| Formula | Symmetry | System | Theory | Remark | Binding energy of the solute–vacancy pair (positive values mean binding) [eV] |
|---|---|---|---|---|---|
| NNb | P$\bar{6}$m2, #187 | vacancy-assisted nickel migration, N-site substitutional–vacancy pair, vacancy also on the N site | DFT-r2SCAN | not checked against measurements | 0.81 |